First-principles data

Compound & Space group & Theory & Lattice constant a [Å] & Lattice constant c [Å] & Density [g/cm³] & Mean distance to the nearest neighbour [Å] & Shortest distance between two atoms [Å] \\
\hline
Ca2Cu3Ge & P63/mmc & DFT-r2SCAN & 5.341 & 8.449 & 5.464 & 2.748 & 2.617 \\